Relaxed structures from a DFT study of CF adsorbed on Ru(0001) precovered with 5.9 N per nm²

They can include metastable forms and reference structures, such as a clean host or a free molecule. Learned potentials proposed many of the starting structures, and made any amorphous part.

A slab (CFN6Ru64), relaxed in rev-vdW-DF2 with the first 32 atoms held:
72
Lattice="10.8425 0 0 -5.4212 9.3898 0 0 0 22.5" pbc="T T F"
Ru 0 1.565 6
Ru 2.711 1.565 6
Ru 5.421 1.565 6
Ru 8.132 1.565 6
Ru -1.355 3.912 6
Ru 1.355 3.912 6
Ru 4.066 3.912 6
Ru 6.777 3.912 6
Ru -2.711 6.26 6
Ru 0 6.26 6
Ru 2.711 6.26 6
Ru 5.421 6.26 6
Ru -4.066 8.607 6
Ru -1.355 8.607 6
Ru 1.355 8.607 6
Ru 4.066 8.607 6
Ru 1.355 0.783 8.138
Ru 4.066 0.783 8.138
Ru 6.777 0.783 8.138
Ru 9.487 0.783 8.138
Ru 0 3.13 8.138
Ru 2.711 3.13 8.138
Ru 5.421 3.13 8.138
Ru 8.132 3.13 8.138
Ru -1.355 5.477 8.138
Ru 1.355 5.477 8.138
Ru 4.066 5.477 8.138
Ru 6.777 5.477 8.138
Ru -2.711 7.825 8.138
Ru 0 7.825 8.138
Ru 2.711 7.825 8.138
Ru 5.421 7.825 8.138
Ru 8.133 1.58 10.246
Ru 1.349 3.922 10.218
Ru 6.79 3.913 10.22
Ru 2.699 6.251 10.248
Ru -4.048 8.6 10.247
Ru -1.363 8.592 10.22
Ru -0.003 1.576 10.273
Ru 2.722 1.551 10.303
Ru 5.427 1.578 10.299
Ru -1.365 3.901 10.305
Ru 4.055 3.913 10.303
Ru -2.711 6.278 10.308
Ru 0.016 6.251 10.306
Ru 5.431 6.254 10.273
Ru 1.353 8.6 10.272
Ru 4.07 8.607 10.29
Ru -1.353 5.475 12.337
Ru 6.789 0.729 12.385
Ru 1.302 0.799 12.39
Ru 9.521 0.773 12.382
Ru -0.017 3.108 12.389
Ru 4.111 5.516 12.392
Ru 6.766 5.502 12.39
Ru 0.032 7.818 12.387
Ru 5.402 7.801 12.381
Ru 2.704 7.857 12.382
Ru 4.125 0.828 12.487
Ru 2.725 3.061 12.486
Ru 8.149 3.146 12.465
Ru 5.354 3.152 12.486
Ru 1.331 5.486 12.468
Ru -2.705 7.802 12.472
N 8.153 1.455 13.486
N 1.267 3.838 13.532
N 6.76 4.025 13.532
N 2.795 6.327 13.486
N -4.163 8.647 13.489
N -1.238 8.559 13.531
C 4.06 2.345 13.813
F 4.057 2.348 15.132

A slab (CFN6Ru64), relaxed in rev-vdW-DF2 with the first 32 atoms held:
72
Lattice="10.8425 0 0 -5.4212 9.3898 0 0 0 22.5" pbc="T T F"
Ru 0 1.565 6
Ru 2.711 1.565 6
Ru 5.421 1.565 6
Ru 8.132 1.565 6
Ru -1.355 3.912 6
Ru 1.355 3.912 6
Ru 4.066 3.912 6
Ru 6.777 3.912 6
Ru -2.711 6.26 6
Ru 0 6.26 6
Ru 2.711 6.26 6
Ru 5.421 6.26 6
Ru -4.066 8.607 6
Ru -1.355 8.607 6
Ru 1.355 8.607 6
Ru 4.066 8.607 6
Ru 1.355 0.783 8.138
Ru 4.066 0.783 8.138
Ru 6.777 0.783 8.138
Ru 9.487 0.783 8.138
Ru 0 3.13 8.138
Ru 2.711 3.13 8.138
Ru 5.421 3.13 8.138
Ru 8.132 3.13 8.138
Ru -1.355 5.477 8.138
Ru 1.355 5.477 8.138
Ru 4.066 5.477 8.138
Ru 6.777 5.477 8.138
Ru -2.711 7.825 8.138
Ru 0 7.825 8.138
Ru 2.711 7.825 8.138
Ru 5.421 7.825 8.138
Ru 1.355 3.906 10.24
Ru 1.369 8.606 10.248
Ru 4.06 8.608 10.248
Ru 0.006 1.576 10.289
Ru 2.71 1.57 10.251
Ru 5.415 1.574 10.28
Ru 8.138 1.558 10.286
Ru -1.368 3.923 10.289
Ru 4.053 3.906 10.282
Ru 6.771 3.921 10.251
Ru -2.721 6.253 10.255
Ru 0.018 6.264 10.287
Ru 2.713 6.274 10.299
Ru 5.434 6.255 10.286
Ru -4.062 8.603 10.276
Ru -1.357 8.608 10.295
Ru 1.341 0.734 12.387
Ru 4.099 0.764 12.384
Ru 6.746 0.815 12.391
Ru 9.531 0.847 12.397
Ru -0.08 3.138 12.407
Ru 5.394 3.122 12.392
Ru 8.174 3.055 12.399
Ru -1.302 5.489 12.393
Ru 4.075 5.464 12.393
Ru -2.713 7.85 12.38
Ru -0.018 7.822 12.39
Ru 5.457 7.823 12.385
Ru 2.729 3.131 12.476
Ru 1.355 5.473 12.454
Ru 6.742 5.486 12.479
Ru 2.719 7.825 12.528
N 2.729 1.442 13.485
N 6.77 3.79 13.489
N 1.23 3.879 13.543
N -2.624 6.315 13.481
N 1.217 8.703 13.527
N 4.249 8.709 13.527
C 2.777 6.198 13.731
F 2.786 6.154 15.05

A slab (CFN6Ru64), relaxed in rev-vdW-DF2 with the first 32 atoms held:
72
Lattice="10.8425 0 0 -5.4212 9.3898 0 0 0 22.5" pbc="T T F"
Ru 0 1.565 6
Ru 2.711 1.565 6
Ru 5.421 1.565 6
Ru 8.132 1.565 6
Ru -1.355 3.912 6
Ru 1.355 3.912 6
Ru 4.066 3.912 6
Ru 6.777 3.912 6
Ru -2.711 6.26 6
Ru 0 6.26 6
Ru 2.711 6.26 6
Ru 5.421 6.26 6
Ru -4.066 8.607 6
Ru -1.355 8.607 6
Ru 1.355 8.607 6
Ru 4.066 8.607 6
Ru 1.355 0.783 8.138
Ru 4.066 0.783 8.138
Ru 6.777 0.783 8.138
Ru 9.487 0.783 8.138
Ru 0 3.13 8.138
Ru 2.711 3.13 8.138
Ru 5.421 3.13 8.138
Ru 8.132 3.13 8.138
Ru -1.355 5.477 8.138
Ru 1.355 5.477 8.138
Ru 4.066 5.477 8.138
Ru 6.777 5.477 8.138
Ru -2.711 7.825 8.138
Ru 0 7.825 8.138
Ru 2.711 7.825 8.138
Ru 5.421 7.825 8.138
Ru 8.131 1.57 10.248
Ru 1.344 3.926 10.214
Ru 6.78 3.912 10.242
Ru 2.701 6.255 10.248
Ru -1.372 8.587 10.232
Ru -0.003 1.573 10.283
Ru 2.72 1.555 10.294
Ru 5.424 1.577 10.279
Ru -1.35 3.901 10.281
Ru 4.058 3.909 10.283
Ru -2.714 6.281 10.268
Ru 0.015 6.256 10.315
Ru 5.436 6.256 10.283
Ru -4.038 8.592 10.267
Ru 1.361 8.606 10.273
Ru 4.053 8.61 10.283
Ru 6.774 0.749 12.382
Ru 1.306 0.8 12.386
Ru 9.517 0.767 12.384
Ru -0.011 3.117 12.39
Ru 5.356 3.185 12.422
Ru 8.12 3.156 12.375
Ru -1.343 5.426 12.388
Ru 6.725 5.396 12.394
Ru 4.144 5.487 12.398
Ru 0.043 7.845 12.395
Ru 2.704 7.847 12.383
Ru 5.375 7.831 12.38
Ru 4.122 0.841 12.47
Ru 2.733 3.064 12.478
Ru 1.346 5.478 12.471
Ru -2.713 7.83 12.527
N 8.14 1.558 13.435
N 1.282 3.832 13.532
N -2.717 6.056 13.501
N 2.823 6.329 13.489
N -1.194 8.628 13.549
N -4.229 8.687 13.523
C 4.111 2.393 13.785
F 4.129 2.397 15.106
